Calculated properties

Q: What does PET-OMAD-S (machine-learned potential) give for a Bi$_3$Sb(010) slab (No. 8) (4.5 Å slab)?
A: The surface energy is 0.28 J/m².